{"compound": "PtV2SnS8", "space_group": "P2/m", "method": "r²SCAN+D3(BJ)", "DOS within ~0.4 eV of E_F [states/eV per atom]": 0.407, "spin polarization near the Fermi level [%]": 66.21, "modulus of rigidity (Hill average) [GPa]": 23.78, "Hill Young's modulus E_H [GPa]": 60.52, "maximum local spin moment [μ_B]": 1.258, "Poisson's ratio (Hill)": 0.272}
{"compound": "Mo4GaTe4Se4", "space_group": "F-43m", "system": "under biaxial strain of +0.75% in the (001) plane", "method": "r²SCAN", "DOS within ~0.4 eV of E_F [states/eV per atom]": 0.464, "spin polarization near the Fermi level [%]": -21.07, "maximum local spin moment [μ_B]": 0.231}